First-principles data

Al₄PAs₃ (space group Pmm2, no. 25), Ge incorporated on the As sublattice (Ge_{As}) (site 2 of 2), 1 in 12 by PET-OMat-S (machine-learned potential) -> substitutional energy 1.68 eV
CoNiGeSi (space group Pmc2₁, no. 26) by MACE-MPA-0 (machine-learned potential) -> average volume per atom 12.7 Å^3/atom
CaMgC₄ (space group Cm, no. 8), (010) slab, 3.7 Å film by HSE06@PBE -> theoretical bandgap energy 4.67 eV
Li₂MgHg (space group P4/mmm, no. 123) by AM05 -> Debye temperature (elastic) 240.8 K